Calculated properties

| Compound | Space group | Theory | Result |
|---|---|---|---|
| trigonal F6 K1 Na1 Pd1 | P312, no. 149 | DFT-r2SCAN | electron mass m* in the basal (ab) plane 25 m₀; c-axis electron effective mass 16 m₀ |
| orthorhombic Mg2 N3 Pa1 | Immm, no. 71 | DFT-r2SCAN | effective mass of electrons along the crystallographic a axis 1.2 m₀; effective electron mass in the b direction 3.0 m₀; c-axis electron effective mass 3.3 m₀ |
| YIn3Br6 | P21/c | r2SCAN+rVV10 | effective mass of electrons at an angle of 11° to the crystallographic c axis 0.57 m₀; conduction-band effective mass 11° off the bc-plane normal 2.3 m₀; effective electron mass in the b direction 5.8 m₀ |
| rhombohedral Bi1 Mn2 O6 Sc1 | R3, no. 146 | r2SCAN+U | electron mass m* in the basal (ab) plane 1.5 m₀; c-axis electron effective mass 1.6 m₀ |
| RbTl2GeS3 | C2/m | r2SCAN+rVV10 | effective mass of electrons at an angle of 12° to the crystallographic c axis 0.60 m₀; effective electron mass in the b direction 0.64 m₀; conduction-band effective mass 12° off the bc-plane normal 1.3 m₀ |
| orthorhombic NaMgH₃ (sodium magnesium hydride) | Pnma, no. 62 | DFT-r2SCAN | effective mass of electrons along the crystallographic a axis 0.44 m₀; effective electron mass in the b direction 0.54 m₀; c-axis electron effective mass 0.55 m₀ |
| monoclinic Ba2 O6 Rb1 Re1 | P2₁/c, no. 14 | DFT-r2SCAN | conduction-band effective mass 8° off the bc-plane normal 1.1 m₀; effective electron mass in the b direction 1.3 m₀; effective mass of electrons at an angle of 8° to the crystallographic c axis 2.4 m₀ |
| ErOBr | P4/nmm | r2SCAN+rVV10 | electron mass m* in the basal (ab) plane 0.44 m₀; c-axis electron effective mass 1.2 m₀ |